Calculated properties

monoclinic GaInN<sub>2</sub> in Cm, monoclinic, uniaxial strain ε = -3% along [001] by r2SCAN+D3(BJ) → hole effective mass (harmonic mean over directions) 0.263 m_e
rhombohedral CdGe<sub>2</sub>MgO<sub>6</sub> in R3, rhombohedral by PBE → hole effective mass (harmonic mean over directions) 2.337 m_e
monoclinic Cl<sub>8</sub>ScTa in P2, monoclinic, shear strain of +2.25% between the [010] and [100] directions by PBE (remark: doubtful) → hole effective mass (harmonic mean over directions) 2.170 m_e
tetragonal BaO<sub>6</sub>SrTi<sub>2</sub> in P4/mmm, tetragonal, at 3 GPa by PBEsol+U (remark: doubtful) → hole effective mass (harmonic mean over directions) 1.095 m_e
orthorhombic MgO<sub>2</sub>Zn in Pmmn, orthorhombic, uniaxial strain ε = +2.4% along [001] by PBE → hole effective mass (harmonic mean over directions) 1.349 m_e, strain energy E<sub>s</sub> 3.728 meV atom⁻¹, uniaxial stress σ (positive in tension) 5.101 GPa
trigonal Mo<sub>2</sub>SeTe<sub>3</sub> in P3m1, trigonal, +2.4% (0001) biaxial strain, out-of-plane dimension fixed by rev-vdW-DF2 → hole effective mass (harmonic mean over directions) 1.302 m_e, strain energy E<sub>s</sub> 13.49 meV atom⁻¹, mean biaxial stress (tension positive) 3.687 GPa
GeC in R-3m, at 4.5 GPa by GLLB-SC → hole effective mass (harmonic mean over directions) 0.858 m_e
trigonal AlInN<sub>4</sub>Y<sub>2</sub> in P3m1, trigonal, +0.5% equibiaxial strain in (0001) by LDA → hole effective mass (harmonic mean over directions) 1.843 m_e
O3-type CoNaO<sub>2</sub> by LDA → hole effective mass (harmonic mean over directions) 4.189 m_e
monoclinic Al<sub>3</sub>GaIn<sub>2</sub>N<sub>6</sub> in Cm, monoclinic, shear strain of +4.5% between the [100] and [010] directions by PBEsol (remark: doubtful) → hole effective mass (harmonic mean over directions) 1.143 m_e
hexagonal O<sub>4</sub>SiSn in P-6m2, hexagonal, with the lattice vectors of GeSiO<sub>4</sub> by r²SCAN (remark: doubtful) → hole effective mass (harmonic mean over directions) 6.577 m_e
hexagonal MoSe<sub>2</sub>Te<sub>2</sub>W in P-6m2, hexagonal, +2.4% (0001) biaxial strain, out-of-plane dimension fixed by r2SCAN+rVV10 (remark: doubtful: the gap is so narrow that the bands may be inverted) → hole effective mass (harmonic mean over directions) 0.603 m_e
cubic CaO<sub>6</sub>Sn<sub>2</sub>Sr in Fm-3m, cubic, at 2.5 GPa by revTPSS → hole effective mass (harmonic mean over directions) 0.973 m_e
tetragonal Ca<sub>2</sub>HfO<sub>6</sub>Pb in P4/mmm, tetragonal, with the lattice vectors of Ca<sub>2</sub>TiPbO<sub>6</sub> by TPSS (remark: doubtful) → hole effective mass (harmonic mean over directions) 0.535 m_e
monoclinic GeN<sub>4</sub>Si<sub>2</sub> in Cc, monoclinic by GFN1-xTB (tight binding) (remark: doubtful) → hole effective mass (harmonic mean over directions) 2.821 m_e
HfZrS4, sheet by r2SCAN+rVV10 → hole effective mass (harmonic mean over directions) 0.265 m_e